Computed values

## CsBrF6 in R-3m, +2.25% biaxial strain in the (11-20) plane
HSE06 hybrid DFT results
lattice parameter a: 5.981 angstrom
lattice constant c: 16.51 angstrom
ρ: 3.245 g/cm3
mean nearest-neighbour distance: 2.046 angstrom
min. Cs–1NN distance: 3.340 angstrom
longest Cs bond length in the first coordination shell: 3.444 angstrom

## CaPtWO₆ (calcium platinum tungsten oxide) in P312
r2SCAN0+SOC results
calculated E_gap: 4.32 eV

## LiSr2AgO4 in P4/mmm
DFT (PBEsol) results
calculated E_gap: 0.81 eV

## Mn₃Si (manganese silicide) in Pm-3m
RPA@PBEsol results
remark: doubtful: it includes the strain energy of another functional's geometry
formation energy from the elements: -0.20 eV per atom
experiment: Mn3Si (Fm-3m): formation enthalpy = -114 kJ/mol, or -0.295 eV/atom (298 K)

## rhombohedral KNbO₃, sheared by +4.5% between the [11-20] and [1-100] axes
optB86b-vdW results
energy relative to the unstrained structure: 5.939 meV atom⁻¹
τ_shear: 3.227 GPa

## NiAl₇ intermetallic in Fm-3m, keeping the TiAl₇ lattice
DFT (PBEsol) results
total magnetic moment per atom: 0.00 Bohr magnetons per atom

## RbLaSnBr₆ (rubidium lanthanum tin bromide) in P312
DFT (PBEsol) results
remark: doubtful: two programs disagree under PBEsol
average electron effective mass: 3.91 m_e

## RbScC2O6 in R-3
DFT (PBEsol) results
B_0: 46 GPa

## cinnabar HgTe, +2% equibiaxial strain in (11-20), other strain components zero
HSE06 hybrid DFT results
calculated minimum direct energy gap: 1.675 eV
energy relative to the unstrained structure: 1.421 meV atom⁻¹
half-trace of the in-plane stress tensor (compression negative): 0.366 GPa
experiment: unstrained HgTe (F-43m): band gap = 0.0 eV (300 K)

## Cd4Mg3Se2Te5 in R3m
AM05 results
average electron effective mass: 0.12 m_e

## CsNO₃ in Pmmn, +2% (100) biaxial strain
r2SCAN meta-GGA results
total (electronic + ionic) dielectric constant: 5.9
experiment: unstrained CsNO3 (P31): static permittivity = 9.4 (in the basal plane, 298 K, at 0.5 MHz)

## HfGeN2O in I4mm
HLE17 results
remark: doubtful: the gap is so narrow that the bands may be inverted
average electron effective mass: 0.18 m_e